DFT results

## Gd2LaRu8C6 (Fmmm)
PBE+U results
average volume per atom: 13.2 A^3/atom

## A15 V3Pt (Pm-3n), +3% biaxial strain in the (110) plane, other dimensions held
PBE results
calculated electronic band gap: 0.00 eV
experimental value: unstrained V3Pt (A15, Pm-3n): band gap = 0 eV (a metal, no gap)

## ReAg2Cl6 (R-3), -2.4% (0001) biaxial strain
MS2 results
largest atomic spin magnetic moment: 2.301 μB

## KLiTe (P4/nmm), -2% biaxial strain in the (001) plane
SevenNet-l3i5 (machine-learned potential) results
lowest Γ-point phonon frequency excluding acoustic modes (imaginary reported as negative): 58.66 cm-1

## Mg2ZnCl6 (C2/m), +1% biaxial strain in the (100) plane
HSE06@PBE results
calculated electronic band gap: 6.07 eV

## HfSn2GeO8 (Cmm2), +3% [100] uniaxial strain
LDA results
unit-cell edge length a: 6.775 Å
lattice parameter b: 6.627 Å
c-axis length: 6.151 Å
density ρ: 7.414 g cm⁻³
nearest-neighbor distance averaged over all atoms: 1.973 Å
shortest Ge nearest-neighbour distance: 1.893 Å

## rock-salt InN (Fm-3m), +1.6% uniaxial strain along [001], other dimensions held
PBE results
lowest Γ-point phonon frequency excluding acoustic modes (imaginary reported as negative): 188.0 cm-1

## Al2AsSb (R3m), +1.2% shear strain between [0001] and [1-100]
PBEsol results
nearest-neighbor distance averaged over all atoms: 2.517 Å
shortest As nearest-neighbour distance: 2.466 Å
first-shell As bond distance (max.): 2.532 Å

## MgPbSSe (R3m)
PET-OMAD-S (machine-learned potential) results
VRH shear modulus G: 31.00 GPa
polycrystalline Young's modulus (Hill): 79.08 GPa
second-order elastic constant C11: 93.09 GPa
second-order elastic constant C12: 36.87 GPa
second-order elastic constant C13: 42.35 GPa
second-order elastic constant C33: 100.0 GPa

## TiPtS4 (P2/m)
r2SCAN results
remark: doubtful: it includes the strain energy of another functional's geometry
formation energy from the elements: -0.88 eV/atom

## In2GaAsSb2 (P3m1)
PBE results
remark: doubtful
second-order elastic constant C13: 22.04 GPa
second-order elastic constant C33: 85.05 GPa
second-order elastic constant C44: 20.97 GPa

## MgP2TiS6 (C2)
PBE+D3(BJ) results
remark: not the ground state
average distance from the S site to its first coordination shell: 2.062 Å